Ba2TiTaO6 (P4/mmm) by DFT (PBE) → C13 90.75 GPa, C33 282.0 GPa, C44 98.53 GPa, largest local spin magnetic moment μ_spin 0.098 μB
Y2OTe2 (P-6m2), +1% uniaxial strain along [0001] by SevenNet-0+D3(BJ) (machine-learned potential) → total energy per atom referenced to zero strain 1.064 meV atom⁻¹, longitudinal stress in uniaxial tension (+) or compression (−) 1.269 GPa
Ge3Sn3N8 (P-6) by MACE-MPA-0 (machine-learned potential) → C44 38.71 GPa, VRH Poisson's ratio 0.327, H_V (empirical estimate) 7.153 GPa, polycrystalline longitudinal sound velocity 5.764 km/s, isotropic aggregate V_S 2.925 km/s, Debye temperature from elastic wave velocities 398.5 K
Fe₃CoPt₃Ni₅ (Pmm2), +3% (001) biaxial strain by DFT (PBEsol) → average volume per atom 12 A^3/atom
TiNb₂TaC₄ (P2/m), uniaxial [010] strain of +1.2% by DFT (r2SCAN) → average volume per atom 11 A^3/atom
Ba2FeNbO6 (P4/mmm), -1.6% biaxial strain in the (110) plane by CHGNet 0.3.0 (machine-learned potential) → total energy per atom referenced to zero strain 4.611 meV atom⁻¹, ⟨σ_∥⟩ (tension positive) -3.411 GPa
Ba₃B₂As₄ (P2₁2₁2₁) by DFT (PBEsol) → average volume per atom 30 A^3/atom
spinel cadmium thioaluminate (Fd3̄m) by SCAN → effective mass of electrons 0.44 m₀
wurtzite gallium(III) arsenide (P6₃mc) by PBEsol+D3(BJ) → computed E_g^dir 0.558 eV; vs experiment: GaAs (sphalerite, F-43m): band gap = 1.43 eV (at Γ)
lanthanum lutetium oxide (P3m1), strained +6.75% in shear between [0001] and [11̄00] by DFT (PBE) → lowest zone-centre optic mode frequency (negative when imaginary) 89.59 cm⁻¹, one-third of the trace of the high-frequency dielectric tensor 4.491
HfZrP₂Br₂, 2D slab by DFT (PBEsol) (remark: doubtful) → effective mass of electrons 2.34 m₀
AlB5N6 (P3m1), -1% uniaxial strain along [1-100] by DFT (PBEsol) → computed E_g^dir 4.386 eV
C₅Si (P3m1), (0001) biaxial strain, ε_∥ = +1.5%, ε_⊥ = 0 by GW (G0W0 from PBE) → computed energy band gap 2.4 eV
zeta-Fe2N-type tungsten semicarbide by DFT (PBE) → formation energy from the elements -0.1 eV per atom; vs experiment: W2C (P-3m1): formation enthalpy = -26.4 kJ/mol (298 K)
IrNi3Si4 (Pmc21) by SevenNet-l3i5 (machine-learned potential) → formation energy from the elements -0.6 eV per atom
CaMgAsI (Pmm2) by GW (G0W0 from PBE) → computed energy band gap 2.0 eV
In₃GaSe₂S₂ (P3m1), (0001) biaxial strain, ε_∥ = +3%, ε_⊥ = 0 by r2SCAN+D3(BJ) → effective mass of electrons 0.18 m₀
La₇Pd₃ (P6₃mc) by AM05 → D(E) averaged from about 0.4 eV below to about 0.4 eV above E_F 1.224 states/eV per atom
KScTi₂O₆ (Amm2) by DFT (PBE) → lattice parameter a 7.686 Å, b 5.498 Å, lattice constant c 5.828 Å, mass per unit volume 3.719 g/cc, avg. NN distance r_NN 1.968 Å
SrRu₂SnO₆ (Fm3̄m) by DFT (PBEsol) → D(E) averaged from about 0.2 eV below to about 0.2 eV above E_F 0.551 states/eV per atom, DOS spin polarization near E_F 10.22 %, largest local spin magnetic moment μ_spin 1.029 μB
marcasite-type FeP2 (Pnnm) by DFT (PBEsol) → lattice parameter a 4.923 Å, b 5.584 Å, lattice constant c 2.684 Å, mass per unit volume 5.301 g/cc, avg. NN distance r_NN 2.215 Å, min. Fe–1NN distance 2.215 Å; vs experiment: a = 4.99 Å (oP6, on the paper's own axes), density = 5.107 g/cm³ (loellingite, 298 K)
CoPt₃GeSi₃ (Pm), at 2 GPa by MACE-MPA-0 (machine-learned potential) → average volume per atom 15 A^3/atom
CuAu-ordered GaAlN₂, strained +3% in shear between [110] and [001] by DFT (PBEsol) → total energy per atom referenced to zero strain 4.999 meV atom⁻¹, shear stress 4.896 GPa
Hg₂ZnTe₃ (C2), -2% (100) biaxial strain by DFT (r2SCAN) → computed E_g^dir 1.175 eV
Mn₂SeTe (P6̄m2) by DFT (PBE) (remark: doubtful) → D(E) averaged from about 0.2 eV below to about 0.2 eV above E_F 0.081 states/eV per atom
BaTaS₃ (P6₃/mmc) by DFT (PBEsol) → D(E) averaged from about 0.2 eV below to about 0.2 eV above E_F 0.287 states/eV per atom, Voigt–Reuss–Hill shear modulus 14.78 GPa, aggregate Young's modulus Y (VRH) 40.82 GPa, C11 91.50 GPa, C12 38.32 GPa, C13 23.77 GPa
MoNbN₂ (P6̄m2) by MACE-MPA-0 (machine-learned potential) → average volume per atom 11 A^3/atom
CSi₃ (P3m1) by DFT (r2SCAN) (remark: without LO-TO splitting) → top zone-centre optical mode 747 cm⁻¹
TiRuO3 (R3c) by DFT (PBE) → computed E_g^dir 0.459 eV
NbNiSi₄ (F222), at 6 GPa by PET-MAD-S 1.6 (machine-learned potential) → average volume per atom 13 A^3/atom
cadmium metastannate (R32) by DFT (PBEsol) → lowest zone-centre optic mode frequency (negative when imaginary) 80.09 cm⁻¹
Zn₂SeTe (P4̄m2), uniaxial [110] strain of -1% by Stillinger-Weber (force field) → lowest zone-centre optic mode frequency (negative when imaginary) 107.6 cm⁻¹